trigonal HfWC in P3m1, trigonal was studied in r2SCAN, where its direction-averaged resistivity scaling figure of merit (ρ0λ) equals 57.10 10⁻¹⁶ Ω m², its ρλ perpendicular to the c-axis equals 57.64 10⁻¹⁶ Ω m², its out-of-plane (c-axis) ρλ product equals 56.06 10⁻¹⁶ Ω m², its Poisson's ratio νH in the Hill approximation equals 0.279, its longitudinal sound velocity vl (polycrystalline) equals 5.338 km/s and its isotropic aggregate VS equals 2.955 km/s.
Within PBEsol, tetragonal WGeSi in I4mm, tetragonal is found to have a direction-averaged resistivity scaling figure of merit (ρ0λ) of 42.85 10⁻¹⁶ Ω m², a ρλ perpendicular to the c-axis of 48.69 10⁻¹⁶ Ω m², an out-of-plane (c-axis) ρλ product of 34.56 10⁻¹⁶ Ω m², a Poisson's ratio νH in the Hill approximation of 0.186, a longitudinal sound velocity vl (polycrystalline) of 6.236 km/s and an isotropic aggregate VS of 3.873 km/s.
Within r2SCAN, stumpflite (PtSb) is found to have a direction-averaged resistivity scaling figure of merit (ρ0λ) of 10.85 10⁻¹⁶ Ω m², a ρλ perpendicular to the c-axis of 10.67 10⁻¹⁶ Ω m², an out-of-plane (c-axis) ρλ product of 11.21 10⁻¹⁶ Ω m², a Poisson's ratio νH in the Hill approximation of 0.385, a longitudinal sound velocity vl (polycrystalline) of 3.821 km/s and an isotropic aggregate VS of 1.655 km/s.
Within PBEsol, cubic RuCu2Al in Fm-3m, cubic is found to have a direction-averaged resistivity scaling figure of merit (ρ0λ) of 9.715 10⁻¹⁶ Ω m².
Within PBEsol, trigonal ZrMoN in P3m1, trigonal is found to have a direction-averaged resistivity scaling figure of merit (ρ0λ) of 14.61 10⁻¹⁶ Ω m², a ρλ perpendicular to the c-axis of 14.58 10⁻¹⁶ Ω m², an out-of-plane (c-axis) ρλ product of 14.66 10⁻¹⁶ Ω m², a Poisson's ratio νH in the Hill approximation of 0.283, a longitudinal sound velocity vl (polycrystalline) of 6.827 km/s and an isotropic aggregate VS of 3.758 km/s.
Within r2SCAN, trigonal PtCuAl in P3m1, trigonal is found to have a direction-averaged resistivity scaling figure of merit (ρ0λ) of 8.296 10⁻¹⁶ Ω m², a ρλ perpendicular to the c-axis of 8.534 10⁻¹⁶ Ω m², an out-of-plane (c-axis) ρλ product of 7.857 10⁻¹⁶ Ω m², a Poisson's ratio νH in the Hill approximation of 0.345, a longitudinal sound velocity vl (polycrystalline) of 4.641 km/s and an isotropic aggregate VS of 2.256 km/s.
trigonal NbVCN in P3m1, trigonal was studied in PBEsol, where its direction-averaged resistivity scaling figure of merit (ρ0λ) equals 9.585 10⁻¹⁶ Ω m², its ρλ perpendicular to the c-axis equals 7.445 10⁻¹⁶ Ω m², its out-of-plane (c-axis) ρλ product equals 22.55 10⁻¹⁶ Ω m², its Poisson's ratio νH in the Hill approximation equals 0.262, its longitudinal sound velocity vl (polycrystalline) equals 8.752 km/s and its isotropic aggregate VS equals 4.972 km/s.
Within PBEsol, WTa2Pt in P4/mmm is found to have a direction-averaged resistivity scaling figure of merit (ρ0λ) of 9.524 10⁻¹⁶ Ω m², a ρλ perpendicular to the c-axis of 9.829 10⁻¹⁶ Ω m², an out-of-plane (c-axis) ρλ product of 8.968 10⁻¹⁶ Ω m², a Poisson's ratio νH in the Hill approximation of 0.353, a longitudinal sound velocity vl (polycrystalline) of 4.498 km/s and an isotropic aggregate VS of 2.145 km/s.
WRuRhAl in P4mm was studied in PBEsol, where its direction-averaged resistivity scaling figure of merit (ρ0λ) equals 7.967 10⁻¹⁶ Ω m², its ρλ perpendicular to the c-axis equals 7.559 10⁻¹⁶ Ω m², its out-of-plane (c-axis) ρλ product equals 8.930 10⁻¹⁶ Ω m², its Poisson's ratio νH in the Hill approximation equals 0.283, its longitudinal sound velocity vl (polycrystalline) equals 5.947 km/s and its isotropic aggregate VS equals 3.270 km/s.
trigonal KTiS2 in P-3m1, trigonal was studied in r2SCAN, where its direction-averaged resistivity scaling figure of merit (ρ0λ) equals 17.43 10⁻¹⁶ Ω m², its ρλ perpendicular to the c-axis equals 11.94 10⁻¹⁶ Ω m², its out-of-plane (c-axis) ρλ product equals 216.1 10⁻¹⁶ Ω m², its Poisson's ratio νH in the Hill approximation equals 0.248, its longitudinal sound velocity vl (polycrystalline) equals 6.045 km/s and its isotropic aggregate VS equals 3.500 km/s.
hexagonal TaMoC2 in P-6m2, hexagonal was studied in PBEsol, where its direction-averaged resistivity scaling figure of merit (ρ0λ) equals 10.36 10⁻¹⁶ Ω m², its ρλ perpendicular to the c-axis equals 8.437 10⁻¹⁶ Ω m², its out-of-plane (c-axis) ρλ product equals 19.00 10⁻¹⁶ Ω m², its Poisson's ratio νH in the Hill approximation equals 0.259, its longitudinal sound velocity vl (polycrystalline) equals 7.169 km/s and its isotropic aggregate VS equals 4.089 km/s.
hexagonal BaAlSi in P-6m2, hexagonal (in the BaAlGe lattice) was studied in r2SCAN, where its direction-averaged resistivity scaling figure of merit (ρ0λ) equals 22.97 10⁻¹⁶ Ω m², its ρλ perpendicular to the c-axis equals 18.34 10⁻¹⁶ Ω m², its out-of-plane (c-axis) ρλ product equals 46.34 10⁻¹⁶ Ω m², its Poisson's ratio νH in the Hill approximation equals 0.178, its longitudinal sound velocity vl (polycrystalline) equals 5.128 km/s and its isotropic aggregate VS equals 3.211 km/s.
Within r2SCAN, rhombohedral HfVN2 in R3m, rhombohedral is found to have a direction-averaged resistivity scaling figure of merit (ρ0λ) of 20.56 10⁻¹⁶ Ω m², a ρλ perpendicular to the c-axis of 18.79 10⁻¹⁶ Ω m² and an out-of-plane (c-axis) ρλ product of 25.33 10⁻¹⁶ Ω m².